slab of Pca2_1 Hf$_{0.5}$Zr$_{0.5}$O$_{2}$(111) in contact on both sides with the (111) surface of short-circuited rhodium electrodes, 6 cation planes thick, ordered alloy, fcc Rh strained to fit the film, abrupt single-domain model, polarization counted from cubic fluorite, with 1/2 O removed and 1/2 N added for each outermost cation at its top interface, polarized away from the top interface, planes counted from the interface that the polarization points away from / r2SCAN+rVV10 (remark: not checked against measurements) / out-of-plane polar cation-anion offset in cation plane 2 0.18 Å / out-of-plane polar cation-anion offset in cation plane 3 0.18 Å / out-of-plane polar cation-anion offset in cation plane 4 0.18 Å / out-of-plane polar cation-anion offset in cation plane 5 0.18 Å / out-of-plane polar cation-anion offset in cation plane 6 0.24 Å